First-principles data

an SnS-type monolayer of SnSe, at -1% biaxial strain, uniform polarization reversal at fixed lattice / DFT-r2SCAN (remark: not checked against measurements) / switching barrier: 96.03 meV per 4-atom cell
monolayer of GeS isostructural with SnS, uniform polarization reversal at fixed lattice / DFT-PBEsol (remark: not checked against measurements) / switching barrier: 92.61 meV per 4-atom cell
monolayer of GeSe isostructural with SnS, at -2% strain along the armchair axis with the other axis held, uniform polarization reversal at fixed lattice / DFT-r2SCAN (remark: not checked against measurements; the gap closes away from the polar form, so it's sensitive to the k-mesh) / switching barrier: 431.01 meV per 4-atom cell